Calculated properties

PET-OMat-S (machine-learned potential) run on C2Sn5Pb (space group #25) (remark: doubtful: the cell and its end members may not have kept one structure) finished: energy of mixing from CPb3 and CSn3 in the Pmmn structure = 35.58 meV/atom